Relaxed structures from a DFT study of these cases:
- the reaction Ni(tfac)* + Htfac(g) → Ni(tfac)2* + 0.5 H2(g) (tfac = trifluoroacetylacetonate) at the added Ni atom (originally bonded to 3 Ni) on Ni(111) with an adatom
- the reaction Ni(tfac)2* → Ni(tfac)2(g) (tfac = trifluoroacetylacetonate) at the added Ni atom (originally bonded to 3 Ni) on Ni(111) with an adatom
- the reaction Ni* + 2 Htfac(g) → Ni(tfac)2(g) + H2(g) (tfac = trifluoroacetylacetonate) at the added Ni atom (originally bonded to 3 Ni) on Ni(111) with an adatom
- the etch reaction Ni(s) + 2 Htfac(g) → Ni(tfac)2(g) + H2(g) (tfac = trifluoroacetylacetonate) of bulk Ni (Fm-3m)
- the added Ni atom (originally bonded to 3 Ni) carrying 1 tfac (tfac = trifluoroacetylacetonate) on Ni(111) with an adatom
- the added Ni atom (originally bonded to 3 Ni) carrying 2 tfac (tfac = trifluoroacetylacetonate) on Ni(111) with an adatom

They can include metastable forms and reference structures, such as a clean host or a free molecule. Learned potentials proposed many of the starting structures, and made any amorphous part.

A slab (C10F6H8Ni76O4, net moment 56.8 μB), relaxed in r2SCAN+rVV10 with the first 25 atoms held:
104
Lattice="12.2514 0 0 6.1257 10.61 0 0 0 25" pbc="T T F"
Ni 1.225 0.707 6
Ni 3.675 0.707 6
Ni 6.126 0.707 6
Ni 8.576 0.707 6
Ni 11.026 0.707 6
Ni 2.45 2.829 6
Ni 4.901 2.829 6
Ni 7.351 2.829 6
Ni 9.801 2.829 6
Ni 12.251 2.829 6
Ni 3.675 4.951 6
Ni 6.126 4.951 6
Ni 8.576 4.951 6
Ni 11.026 4.951 6
Ni 13.477 4.951 6
Ni 4.901 7.073 6
Ni 7.351 7.073 6
Ni 9.801 7.073 6
Ni 12.251 7.073 6
Ni 14.702 7.073 6
Ni 6.126 9.195 6
Ni 8.576 9.195 6
Ni 11.026 9.195 6
Ni 13.477 9.195 6
Ni 15.927 9.195 6
Ni 2.442 1.407 7.976
Ni 4.9 1.412 7.965
Ni 7.353 1.419 7.978
Ni 9.821 1.44 8.016
Ni 12.232 1.424 7.992
Ni 3.676 3.535 7.97
Ni 6.139 3.546 7.987
Ni 8.549 3.543 7.984
Ni 11.032 3.536 7.985
Ni 13.457 3.534 7.958
Ni 12.249 5.65 7.98
Ni 4.922 5.67 7.986
Ni 7.351 5.665 8.002
Ni 9.811 5.67 7.961
Ni 14.7 5.655 7.967
Ni 6.133 7.781 7.993
Ni 8.562 7.799 7.955
Ni 11.022 7.756 8.027
Ni 13.476 7.779 7.975
Ni 15.929 7.788 7.966
Ni 7.346 9.888 8.001
Ni 9.804 9.885 7.99
Ni 12.25 9.899 7.978
Ni 14.703 9.917 7.972
Ni 17.153 9.912 7.977
Ni 1.25 2.104 9.933
Ni 3.678 2.108 9.946
Ni 2.462 4.234 9.927
Ni 4.863 4.231 9.938
Ni 9.747 4.251 9.851
Ni 8.618 6.415 9.884
Ni 15.898 6.385 9.919
Ni 17.113 8.522 9.946
Ni 2.452 0.008 9.965
Ni 4.907 0.007 9.955
Ni 7.35 0.005 9.956
Ni 9.794 0.017 9.964
Ni 12.239 0.012 9.954
Ni 6.109 2.109 9.951
Ni 8.551 2.12 9.962
Ni 12.303 4.243 10.028
Ni 13.508 6.391 9.954
Ni 9.814 8.498 9.993
Ni 12.269 8.505 9.957
Ni 14.701 8.516 9.951
Ni 11.039 2.179 10.102
Ni 7.308 4.261 10.068
Ni 11.078 6.321 10.058
Ni 6.049 6.393 10.074
Ni 7.328 8.504 10.067
O 8.851 7.118 11.731
C 11.976 4.544 11.92
O 11.034 5.527 11.949
C 7.695 7.835 11.902
C 11.641 3.104 11.995
O 7.217 4.791 12.001
Ni 9.142 5.124 12.043
C 6.429 7.111 11.996
C 6.242 5.698 12.077
H 12.496 2.494 12.284
H 4.694 4.208 12.286
H 5.598 7.699 12.377
C 10.4 2.609 12.533
O 9.34 3.296 12.625
H 4.154 5.869 12.647
F 13.572 6.199 12.552
F 14.198 4.125 12.724
C 4.99 5.172 12.722
F 8.947 9.685 12.744
H 11.186 0.617 12.819
C 13.131 4.949 12.821
H 9.415 0.769 12.974
C 7.889 8.891 12.978
F 6.807 9.686 13.114
C 10.374 1.25 13.169
H 5.204 4.981 13.78
F 12.756 4.946 14.112
F 8.098 8.31 14.178
H 10.468 1.38 14.252

A slab (C10F6H8Ni76O4, net moment 57 μB), relaxed in r2SCAN+rVV10 with the first 25 atoms held:
104
Lattice="12.2514 0 0 6.1257 10.61 0 0 0 25" pbc="T T F"
Ni 1.225 0.707 6
Ni 3.675 0.707 6
Ni 6.126 0.707 6
Ni 8.576 0.707 6
Ni 11.026 0.707 6
Ni 2.45 2.829 6
Ni 4.901 2.829 6
Ni 7.351 2.829 6
Ni 9.801 2.829 6
Ni 12.251 2.829 6
Ni 3.675 4.951 6
Ni 6.126 4.951 6
Ni 8.576 4.951 6
Ni 11.026 4.951 6
Ni 13.477 4.951 6
Ni 4.901 7.073 6
Ni 7.351 7.073 6
Ni 9.801 7.073 6
Ni 12.251 7.073 6
Ni 14.702 7.073 6
Ni 6.126 9.195 6
Ni 8.576 9.195 6
Ni 11.026 9.195 6
Ni 13.477 9.195 6
Ni 15.927 9.195 6
Ni 2.446 1.403 7.971
Ni 4.906 1.409 7.963
Ni 7.369 1.425 8.007
Ni 9.809 1.429 8.003
Ni 12.242 1.421 7.981
Ni 3.675 3.533 7.966
Ni 6.136 3.545 7.981
Ni 8.543 3.536 7.974
Ni 11.037 3.523 7.986
Ni 13.459 3.534 7.967
Ni 9.806 5.644 7.991
Ni 12.246 5.637 7.996
Ni 4.922 5.67 7.986
Ni 7.351 5.666 8.004
Ni 14.698 5.653 7.967
Ni 11.017 7.748 8.019
Ni 6.135 7.778 7.988
Ni 8.564 7.795 7.952
Ni 13.471 7.775 7.971
Ni 15.927 7.786 7.963
Ni 7.351 9.887 7.992
Ni 9.807 9.881 7.988
Ni 12.251 9.899 7.979
Ni 14.7 9.911 7.972
Ni 17.155 9.907 7.977
Ni 1.264 2.095 9.939
Ni 3.679 2.107 9.945
Ni 2.468 4.233 9.927
Ni 4.854 4.232 9.934
Ni 9.75 4.229 9.869
Ni 8.614 6.435 9.894
Ni 15.895 6.385 9.918
Ni 14.695 8.508 9.948
Ni 17.107 8.514 9.946
Ni 6.123 10.607 9.949
Ni 2.457 0.005 9.962
Ni 4.907 0.007 9.954
Ni 7.349 0.004 9.958
Ni 6.098 2.113 9.953
Ni 8.546 2.144 10.034
Ni 7.268 4.283 10.037
Ni 13.508 6.389 9.953
Ni 9.816 8.5 9.995
Ni 12.267 8.505 9.955
Ni 15.915 10.603 9.958
Ni 11.058 2.1 10.061
Ni 12.315 4.225 10.079
Ni 11.078 6.328 10.057
Ni 6.042 6.4 10.081
Ni 7.318 8.511 10.052
O 9.4 3.235 11.675
O 8.833 7.202 11.738
C 10.544 2.542 11.944
C 11.797 3.258 11.937
C 7.654 7.888 11.899
C 11.994 4.696 11.969
O 7.244 4.811 12.009
Ni 9.122 5.23 12.003
O 11.016 5.63 11.997
C 6.412 7.122 12.003
C 6.252 5.708 12.082
H 12.628 2.687 12.344
H 4.727 4.194 12.292
H 5.565 7.691 12.378
F 13.57 6.393 12.544
H 9.524 0.763 12.568
C 5.011 5.161 12.729
H 4.167 5.847 12.654
F 8.845 9.782 12.733
F 14.222 4.333 12.78
H 11.262 0.779 12.944
C 10.362 1.388 12.887
C 13.146 5.145 12.85
C 7.814 8.954 12.968
F 6.706 9.714 13.099
H 5.229 4.975 13.788
H 10.134 1.775 13.888
F 12.768 5.178 14.14
F 8.041 8.389 14.173

A slab (C10F6H8Ni76O4, net moment 56.9 μB), relaxed in r2SCAN+rVV10 with the first 25 atoms held:
104
Lattice="12.2514 0 0 6.1257 10.61 0 0 0 25" pbc="T T F"
Ni 1.225 0.707 6
Ni 3.675 0.707 6
Ni 6.126 0.707 6
Ni 8.576 0.707 6
Ni 11.026 0.707 6
Ni 2.45 2.829 6
Ni 4.901 2.829 6
Ni 7.351 2.829 6
Ni 9.801 2.829 6
Ni 12.251 2.829 6
Ni 3.675 4.951 6
Ni 6.126 4.951 6
Ni 8.576 4.951 6
Ni 11.026 4.951 6
Ni 13.477 4.951 6
Ni 4.901 7.073 6
Ni 7.351 7.073 6
Ni 9.801 7.073 6
Ni 12.251 7.073 6
Ni 14.702 7.073 6
Ni 6.126 9.195 6
Ni 8.576 9.195 6
Ni 11.026 9.195 6
Ni 13.477 9.195 6
Ni 15.927 9.195 6
Ni 2.437 1.413 7.973
Ni 4.897 1.423 7.97
Ni 7.362 1.423 7.979
Ni 9.801 1.423 7.984
Ni 12.225 1.427 8.017
Ni 3.674 3.541 7.965
Ni 6.14 3.543 7.992
Ni 8.583 3.518 7.971
Ni 11.026 3.516 7.982
Ni 13.466 3.542 7.972
Ni 7.346 5.624 7.979
Ni 4.915 5.664 7.999
Ni 9.805 5.682 7.979
Ni 12.22 5.671 8.008
Ni 14.698 5.656 7.977
Ni 6.148 7.779 7.997
Ni 8.582 7.794 7.969
Ni 11.009 7.79 7.995
Ni 13.472 7.779 7.971
Ni 15.937 7.775 7.973
Ni 7.348 9.89 7.987
Ni 9.793 9.89 7.976
Ni 12.25 9.904 7.97
Ni 14.706 9.9 7.971
Ni 17.158 9.9 7.977
Ni 2.442 0.043 9.942
Ni 4.9 0.026 9.916
Ni 3.655 2.133 9.949
Ni 9.83 4.291 9.857
Ni 8.531 6.347 9.883
Ni 12.288 8.504 9.942
Ni 14.715 8.472 9.95
Ni 13.48 10.585 9.937
Ni 15.938 10.57 9.934
Ni 12.249 0.002 9.957
Ni 6.093 2.096 9.955
Ni 8.554 2.062 10.037
Ni 13.468 2.133 9.961
Ni 2.45 4.242 9.954
Ni 4.88 4.227 9.955
Ni 12.266 4.246 9.954
Ni 6.121 6.329 9.997
Ni 3.672 6.357 9.957
Ni 13.497 6.365 9.952
Ni 4.897 8.476 9.966
Ni 10.974 2.129 10.098
Ni 7.366 4.161 10.054
Ni 11.031 6.403 10.068
Ni 7.347 8.505 10.061
Ni 9.815 8.559 10.068
O 7.777 6.499 11.721
C 8.437 2.502 11.925
C 7.738 7.86 11.896
C 9.855 2.073 11.988
O 8.056 3.808 11.958
Ni 9.353 5.24 12.045
O 10.609 6.742 12
C 9.002 8.59 11.993
C 10.315 8.04 12.077
H 9.957 1.027 12.273
H 12.382 8.637 12.265
H 8.911 9.604 12.374
C 10.9 2.899 12.54
F 6.212 1.942 12.573
O 10.83 4.158 12.645
H 11.216 9.932 12.644
F 7.698 0.363 12.724
F 5.509 7.712 12.734
C 11.403 8.86 12.713
H 12.231 1.221 12.821
C 7.517 1.699 12.83
H 12.985 2.831 12.985
C 6.729 8.221 12.972
F 6.589 9.556 13.114
C 12.088 2.239 13.175
H 11.476 8.574 13.769
F 7.719 2.015 14.121
F 7.12 7.741 14.172
H 11.926 2.217 14.258
